DFT results

| compound | space group | case | theory | remark | average DOS within approximately ±0.4 eV of the Fermi level [states/eV per atom] |
|---|---|---|---|---|---|
| Ag2CuS4Si | I-4, No. 82 | aluminum-on-silicon substitution (AlSi), 1 in 4 | DFT-HSE06 | - | 0.522 |
| CaO3Ru | Cmcm, No. 63 | - | DFT-r2SCAN | - | 0.640 |
| Ba4Cu3 | C2/m | - | MS-PBEl | - | 0.840 |
| As2SbSn | R3m, No. 160 | - | r2SCAN+rVV10+SOC | doubtful: the average over energy may be far from the value at the Fermi level itself, and can even change the other way | 0.393 |
| As2MgZr2 | P4/mbm, No. 127 | - | DFT (LDA) | - | 0.572 |
| Sb3Se2Te2 | C2/m, No. 12 | sulfur-on-tellurium substitution (STe), 12.5% S | DFT-r2SCAN | doubtful: the cells may differ in a second way, such as a distortion that only some of them made, so their differences needn't come from the stated change | 0.318 |
| Ge2PdRhSr | P4/nmm, No. 129 | neutral germanium-on-rhodium antisite defect (GeRh), 30-atom cell | SG4 | - | 0.462 |
| N7Ti4Zr3 | R-3m, No. 166 | carbon-on-nitrogen substitution (CN) (site 4 of 4), 4.76% C | DFT-r2SCAN | - | 0.373 |
| ordered NiSe0.5S1.5 | P-3m1, No. 164 | - | r2SCAN+D3(BJ) | - | 0.395 |
| Ba8IrSr6 | R-3, No. 148 | - | r2SCAN+SOC | - | 1.231 |
| ordered Hf0.6Zr0.4C | I4/mmm, No. 139 | neutral vacant hafnium site (VHf) (site 2 of 2), 50-atom cell | r2SCAN+rVV10 | - | 0.220 |
| Co2GeZn | P4/mmm, No. 123 | nickel-on-cobalt substitution (NiCo), 1 in 16 | DFT-PBEsol | doubtful: the cells may be in different spin or electronic states, so their differences needn't come from the stated change | 0.628 |